Compound, Symmetry, Case, Method, Theoretical smallest direct gap [eV]
WMo3S8 (tungsten molybdenum sulfide), Pmm2, "(010) in-plane biaxial strain of +3%, no out-of-plane cell relaxation", rSCAN, 1.127
Ga8Te3Se3S2, Pm, strained +2.25% in shear between [100] and [010], HSE06@PBE, 1.134